Computed values

ZrIrPdAl [F-43m], (1 1 0)-oriented surface, 4.5 Å film; r2SCAN+rVV10 (remark: doubtful: it includes the strain energy of another functional's geometry); surface energy per unit area 1.8 J/m²